Within r²SCAN+rVV10, Bi₃CuZr₅(101̄0) surface (P6₃/mcm) is found to have a work function φ of 4.08 eV.